Simulation summary

r2SCAN+rVV10 predicts that Tl2Hg3Se4 in C2/c has a heat of formation of -0.33 eV/atom. r2SCAN gives CaIrSn in P-62m a heat of formation of -0.60 eV/atom. r2SCAN gives Ag2NiCr3Se8 in R-3m a heat of formation of -0.55 eV/atom. r2SCAN gives HfGe in Pnma a heat of formation of -0.69 eV/atom. r2SCAN+rVV10 predicts that Cs5BrCl4 in I4/m has a heat of formation of -2.24 eV/atom. r2SCAN+U+rVV10 gives KTiCl3 in P1 a heat of formation of -2.03 eV/atom. r2SCAN gives YbBi2S4 in Pnma a heat of formation of -0.96 eV/atom. r2SCAN+rVV10 gives Ba2ZnHfTe5 in Cmc21 a heat of formation of -1.36 eV/atom. r2SCAN+U gives MnGa2MoO6 in C2/c a heat of formation of -2.08 eV/atom. r2SCAN gives Nb6RuIn in Pm-3 a heat of formation of -0.15 eV/atom. r2SCAN gives La2RhGe in P21/m a heat of formation of -0.84 eV/atom. r2SCAN+U predicts that Li2CuCo2O6 in C2/m has a heat of formation of -1.34 eV/atom. r2SCAN+rVV10 gives C14H8I2 in C2/c a heat of formation of 0.08 eV/atom. r2SCAN gives La8Co3Ag2 in P2/m a heat of formation of -0.03 eV/atom. r2SCAN predicts that LaNiSi in P63/mmc has a heat of formation of -0.73 eV/atom. r2SCAN gives Sc2Cu5Al5 in Pmmm a heat of formation of -0.40 eV/atom. r2SCAN predicts that ordered Ba0.75Sr0.25Pd2 in R3m has a heat of formation of -0.64 eV/atom. r2SCAN+rVV10 predicts that C16H15NO5 in P21 has a heat of formation of -0.23 eV/atom. r2SCAN gives Zr3Ni4As4 in Pm a heat of formation of -0.85 eV/atom. r2SCAN predicts that cubic Laves phase HfW2 has a heat of formation of -0.17 eV/atom. r2SCAN predicts that Y2PdSn3 in Cm has a heat of formation of -0.73 eV/atom. r2SCAN predicts that CaLaCuSn in F-43m has a heat of formation of -0.48 eV/atom. r2SCAN predicts that LaAuZn2 in Cmcm has a heat of formation of -0.58 eV/atom. r2SCAN predicts that VRh2Pt8 in C2/m has a heat of formation of -0.23 eV/atom.